At the r2SCAN+rVV10 level, a freestanding (110)-oriented cubic Fm-3m HfO2 thin film with a thickness of 8 cation layers (after adsorption of 3 H2O per 36 Å² on each of the two surfaces) (remark: not checked against measurements; the film left that phase as it relaxed, and what it became depends on the search; some molecules are loosely bound and turn easily; sensitive to the arrangement of H) shows an average net cation charge from Bader analysis in cation layer 7, counted from the termination with the higher vacuum level of 2.66 e and an average net cation charge from Bader analysis in cation layer 8, counted from the termination with the higher vacuum level of 2.68 e.